Simulation summary

* rhombohedral SnGe3Se3Te (R3m, #160): DFT (LDA) calculated band gap 0.26 eV
* monoclinic Ba2TaN3 (C2/c, #15): hybrid DFT (HSE06) energy of formation -1.15 eV per atom
* IrAl3 (P63/mmc), Sb substituting for Ir, 25% Sb: DFT (PBEsol) density of states within about 0.4 eV of the Fermi level 0.270 states/eV per atom
* fergusonite-type YVO4, Nb dopant on an Y site, 1-in-4 replacement: hybrid DFT (HSE06) (remark: doubtful) calculated widest gap near the Fermi level 2.009 eV [measured: undoped YVO4 (I41/amd): optical gap = 4.0 eV (approximate absorption edge)]
* monoclinic Pt2SSe2Te (Cm, #8): MS0 (remark: doubtful: it includes the strain energy of another functional's geometry) energy of formation -0.38 eV per atom
* Zr2ScIr6Co3 (C2/m): optB88-vdW+SOC density of states within about 0.4 eV of the Fermi level 1.188 states/eV per atom, largest spin moment on one atom 0.471 μB, largest orbital moment on one atom, in size 0.058 μB
* tetragonal Ca2Ru2O7 (I41/amd, #141), Se dopant on an O site (next to 4 Ca), 1-in-28 replacement: SevenNet-l3i5 (machine-learned potential) substitution energy 4.01 eV
* LaIrAl, (010)-oriented film, film thickness ~8 Å, plane indexed on the ordered lattice: DFT (PBEsol) lattice constant a 7.098 Å, lattice constant b 8.120 Å, mean distance to the nearest neighbour 2.627 Å, height between the outermost atoms 6.583 Å
* monoclinic Co2Ni2GeSi3 (Pm, #6), Fe dopant on a Co site (10-fold site), 1-in-8 replacement: DFT (r2SCAN) density of states within about 0.4 eV of the Fermi level 0.314 states/eV per atom, spin polarisation near the Fermi level -6.23 %, net spin moment of the cell 1.764 μB, largest spin moment on one atom 1.180 μB
* tetragonal NbPt3Al2(1 0 1) slab (P4/mmm, #123), t_film = 5.5 Å: DFT (r2SCAN) density of states within about 0.2 eV of the Fermi level 0.477 states/eV per atom
* chalcopyrite CdSnAs2 (I-42d, #122), Gd dopant on a Cd site, 1-in-8 replacement: AM05+U (remark: doubtful) net spin moment of the cell 7.142 μB, largest spin moment on one atom 6.938 μB
* tetragonal Nb4ZnSi (P4/mcc, #124): PET-OMAD-S (machine-learned potential) energy of formation -0.31 eV per atom